Computed values

Within r²SCAN+rVV10, a vacuum-separated ZrO2 (-111) slab containing 6 cation layers and constructed from the monoclinic structure (space group P21/c) (with 2 H2O taken up on each face, doped with 2 Gd for Zr and 1 O vacancy per 44 Å² cell, dopants in the outermost cation layer) (remark: this method missed its lab check) is found to have a dopant segregation energy ΔE_seg from the slab centre (negative when favoured) of -0.905 eV per Gd.